First-principles data

Pb2HfTiN4 (Cm) (1 + 1 superlattice) was studied in PET-OMat-S (machine-learned potential), where its volume equals 17 Å³ per atom.
Within DFT-PBEsol, trigonal Al2YSiGe (P3m1, No. 156) ((1,1) superlattice) is found to have a volume of 20 Å³ per atom.
Within PBE+D3(BJ), a 2D sheet of TiSe2 (parallel bilayer, Se-on-Ti stacking) is found to have a lattice constant a of 3.444 Å, a mean distance to the nearest neighbour of 2.566 Å, a height between the outermost atoms of 9.452 Å and a spacing of the two layers' centres of 6.204 Å.
Within HSE06@PBE, a 2D sheet of PtSe2 is found to have a theoretical smallest direct gap of 2.174 eV.